Computed values

orthorhombic Y3Cu5 [#63] by r2SCAN => bulk modulus 77 GPa
trigonal MnCr2VTe6 [#163] by r2SCAN => bulk modulus 46 GPa
tetragonal LiMn2RhPt2 [#123] by r2SCAN => bulk modulus 125 GPa
hexagonal Zr2VAl3 [#194] by r2SCAN => bulk modulus 120 GPa
Ag3Sn2Ge3P6 [I-43m] by r2SCAN => bulk modulus 70 GPa
cubic ordered W0.5Mo0.5Mn [#225] by r2SCAN => bulk modulus 179 GPa
monoclinic NiCoSe4 [#14] by r2SCAN => bulk modulus 84 GPa
cubic PaFe2Al [#225] by r2SCAN => bulk modulus 123 GPa